Computed values

* Cs2NaCoC6N6 (Fm-3m): PBEsol lowest Γ-point phonon frequency excluding acoustic modes (imaginary reported as negative) -68.98 cm-1
* NbW4Co5 (P4/mmm): WC electronic DOS in a window of about ±0.2 eV centered on the Fermi energy 1.277 states/eV per atom
* MnCo2InN (P4/mmm), +0.8% uniaxial strain along [001]: PBEsol net magnetic moment μ 0.8 μB per atom
* TiTa2Ge2 (P4/mbm): r2SCAN electronic DOS in a window of about ±0.2 eV centered on the Fermi energy 0.297 states/eV per atom